Simulation summary

1. amorphous In-Ga-Zn oxide (In:Ga:Zn = 1:1:2), O atom (bonded to 1 Ga and 3 Zn; 3.74 Å from the defect) at an O vacancy holding one H (charge +1; as H on metal; the missing O was bonded to 1 In, 1 Ga and 2 Zn; nearest metals Zn at 1.6 Å, In at 2.0 Å, Ga at 2.5 Å, Zn at 3.1 Å and Zn at 3.3 Å): r²SCAN (remark: such values missed their lab check; a learned potential made the glass; includes a lasting rearrangement of the glass) ¹⁷O quadrupole coupling C_Q (eQV_zz/h) -4.15 MHz, electric field gradient asymmetry parameter 0.26